First-principles data

crystal & symmetry & method & result \\
\hline
In$_4$SbAs$_3$ & #215 & DFT (PBEsol) & volume 29.8 Å³ per atom \\
Ba$_2$SnZrO$_6$ & #123 & SevenNet-l3i5 (machine-learned potential) & elastic constant C44 83.93 GPa; Poisson's ratio (Hill average) 0.245; longitudinal speed of sound in a polycrystal 6.424 km/s; transverse speed of sound in a polycrystal 3.732 km/s; elastic Debye temperature 499.4 K \\